Q: What does DFT-PBEsol give for TiO2 anatase ((112)-oriented film under -2% biaxial strain, space group C2/c, axes of the ideal anatase cell with a ≤ b) (remark: the same calculation in r2SCAN+rVV10 missed its lab check; r2SCAN+rVV10 missed a lab check of how strain shifts anatase's soft mode)?
A: The frequency of the a-polarised soft phonon is 225 1/cm, the soft-mode frequency along the b axis is 225 1/cm, the ω_soft (E ∥ c) is 338 1/cm, the soft-mode fraction of the ionic dielectric constant along a is 0.45, the relative contribution of the soft mode to the lattice dielectric constant along b is 0.45 and the soft-mode dielectric strength normalised to the sum over all polar phonons (E ∥ c) is 0.96.